DFT results

At the DFT-r2SCAN level, LaPt₂ deposited on AlN(0001) shows an energy per unit interface area of 1.58 J/m^2.
At the DFT-r2SCAN level, LaIr2 on AlP(001) shows an energy per unit interface area of 0.40 J/m^2.
At the DFT-r2SCAN level, Lu₃Si₅ deposited on Si(100), with Sn segregation shows an energy per unit interface area of 0.91 J/m^2.
At the DFT-r2SCAN level, Pt₃Zn deposited on GaN(0001) shows an energy per unit interface area of 0.70 J/m^2.